Simulation summary

| Formula | Space group | System | Method | Remark | Result |
|---|---|---|---|---|---|
| hexagonal NiHf6Ge2 | P-62m | - | GGA-PBEsol | - | B_0 140 GPa |
| tetragonal Zn3Mg2O5 | I-4m2 | under biaxial strain of -2% in the (001) plane | GGA-PBEsol | - | lowest optical-branch frequency at the BZ center (negative for an imaginary mode) 75.25 cm⁻¹; lattice thermal conductivity (κ_xx + κ_yy + κ_zz)/3 at room temperature 27.76 W/(m K); 300 K lattice thermal conductivity (LTC) transverse to the c axis 32.81 W/(m K); directionally averaged lattice thermal conductivity at room temperature without isotope scattering 29.82 W/(m K) |
| rhombohedral BiInRb2I6 | R-3 | - | GGA-PBEsol | - | G_Hill 4.06 GPa; aggregate Young's modulus Y (VRH) 11.03 GPa; elastic stiffness constant C11 20.13 GPa; elastic stiffness constant C12 11.17 GPa; elastic stiffness constant C13 10.85 GPa |
| trigonal Lu2MgC2 | P-3m1 | - | PET-OMat-S (machine-learned potential) | - | elastic stiffness constant C44 104.3 GPa; VRH Poisson's ratio 0.318; polycrystalline longitudinal sound velocity 4.484 km s⁻¹; transverse elastic wave velocity in the polycrystal 2.317 km s⁻¹; Debye temperature derived from elastic moduli 310.9 K |
| hexagonal CoTiSi | P-62m | - | r²SCAN | doubtful | ab-plane electron-phonon resistivity at room temperature 162.7 μΩ-cm; phonon-limited resistivity along the c axis at room temperature 52.57 μΩ-cm; e-ph coupling constant 0.395; average distance an electron travels between collisions at room temperature 2.185 nm |
| trigonal Al3RhIrMo3 | P3m1 | - | r²SCAN | - | bulk resistivity at room temperature 56 μΩ-cm |
| TaNiP | P-6m2 | - | GGA-PBEsol | doubtful | ab-plane electron-phonon resistivity at room temperature 51.66 μΩ-cm; phonon-limited resistivity along the c axis at room temperature 50.42 μΩ-cm; e-ph coupling constant 0.183; average distance an electron travels between collisions at room temperature 14.38 nm |
| orthorhombic HfSi2GeO8 | Cmm2 | - | HSE | - | computed VBM–CBM gap 4.6 eV |
| tetragonal Al2GaP3 | I-4m2 | [001] axis strained uniaxially by +2.4% | r²SCAN | - | ΔE vs. the undeformed cell 3.570 meV per atom; uniaxial stress σ (positive in tension) 2.421 GPa |
| Cu2InGaO4 | Pnnm | - | PET-MAD-S 1.6+D3(BJ) (machine-learned potential) | - | G_Hill 50.43 GPa; aggregate Young's modulus Y (VRH) 136.4 GPa; VRH Poisson's ratio 0.352; polycrystalline longitudinal sound velocity 5.855 km s⁻¹; transverse elastic wave velocity in the polycrystal 2.796 km s⁻¹; Debye temperature derived from elastic moduli 407.9 K |
| In3AlAs2Sb2 | P3m1 | -2% uniaxial strain along [0001] | GAM | - | computed VBM–CBM gap 0.0 eV |
| trigonal Zn2AgNi2Ca | P-3m1 | - | HSE | - | computed VBM–CBM gap 0.0 eV |
| rhombohedral SnSi4 | R-3m | at the lattice parameters of GeSi4 | HSE | doubtful | computed E_g^dir 1.010 eV |
| GeSi8C | R3m | - | GGA-PBEsol | - | formation enthalpy 0.2 eV atom⁻¹ |
| Bi2ScAlO6 | R3 | - | rSCAN | - | computed VBM–CBM gap 3.4 eV |
| tetragonal LuGeS | P4/nmm | - | r²SCAN | - | B_0 91 GPa |
| tetragonal Al4Ni3Ru | P4/mmm | - | HSE | - | lowest optical-branch frequency at the BZ center (negative for an imaginary mode) 107.6 cm⁻¹ |
| Al2CO | R-3m | - | GGA-PBEsol | - | cell volume per atom 10 Å³/atom |
| hexagonal In2RhMg6 | P-62m | - | MACE-MPA-0 (machine-learned potential) | - | B_0 43 GPa |
| tetragonal CdMgEu10 | I4/mmm | - | MACE-MPA-0 (machine-learned potential) | - | B_0 15 GPa |
| W5S6Se4 | Cm | - | r²SCAN+D3(BJ) | - | hole effective mass m_h* harmonically averaged over directions 0.723 mₑ |
| orthorhombic CuRh2Y2 | Immm | - | HSE | without LO-TO splitting | maximum zone-center phonon frequency (no LO-TO splitting) 217 cm⁻¹ |
| monoclinic ZnHg2CdS4 | Cm | [100] axis strained uniaxially by -1% | PET-OMat-S (machine-learned potential) | - | ΔE vs. the undeformed cell 0.554 meV per atom; uniaxial stress σ (positive in tension) -0.710 GPa |
| rhombohedral HfBaSe3 | R-3c | at the lattice parameters of BaHfS3 | HSE | - | computed E_g^dir 1.173 eV |
| rhombohedral Zr2Mg3 | R-3m | under biaxial strain of +1% in the (0001) plane | PET-MAD-S 1.6 (machine-learned potential) | - | cell volume per atom 24 Å³/atom |
| cubic GaTi3 | Pm-3n | - | GGA-PBEsol | without LO-TO splitting | maximum zone-center phonon frequency (no LO-TO splitting) 332 cm⁻¹ |
| Al2C | P-3m1 | - | MS0 | - | formation enthalpy 0.2 eV atom⁻¹ |
| NaKPdC2 | P3m1 | - | sX-LDA | - | computed E_g^dir 2.262 eV; hole effective mass m_h* harmonically averaged over directions 1.541 mₑ |
| rhombohedral YCaS2 | R-3m | - | OFR2 | - | near-Fermi-level density of states (DOS, window half-width ≈ 0.2 eV) 0.336 states/eV per atom; mean magnitude of the group velocity on the Fermi surface 6.607 10⁵ m/s |
| HfGeO4 | P-421m | - | r²SCAN | - | crystal density 7.997 g cm⁻³; average nearest-neighbour interatomic distance 1.928 Å; cell length a 4.618 Å; unit cell dimension c 6.137 Å; mean distance d_avg of the 6 nearest atoms from the Hf site 2.073 Å |
| AsSeCl | P3m1 | at 2 GPa | rVV10 | - | lowest optical-branch frequency at the BZ center (negative for an imaginary mode) 110.5 cm⁻¹ |
| cubic RhSrKH6 | F-43m | under biaxial strain of +3% in the (110) plane | LDA | - | computed E_g^dir 2.831 eV |